Computed values

Crystal	Space group	Theory	Remark	Result
Co1 Cr1 Pd6	P4/mmm	PBEsol	not the ground state	mean density of states in a window of roughly ±0.2 eV centred on E_F 1.791 states/eV per atom; electron spin polarization in an energy window around E_F -8.79 %; shear modulus (VRH average) 75.13 GPa; Young's modulus (Voigt–Reuss–Hill average) 199.6 GPa; stiffness matrix element C11 322.9 GPa; stiffness matrix element C12 101.6 GPa
BaMn2Si2	I4/mmm	HSE12	doubtful: it relaxed to a cell whose proportions differ from the given one's by over 8%	mean density of states in a window of roughly ±0.2 eV centred on E_F 0.086 states/eV per atom; largest atomic spin magnetic moment 4.468 Bohr magnetons